gas-phase dissociation TeH(OMe)⁺ → Te(OMe)⁺ + H | ωB97M-V//ωB97X-D3(BJ) (remark: not checked against measurements) | energy of dissociation at 0 K: 2.61 eV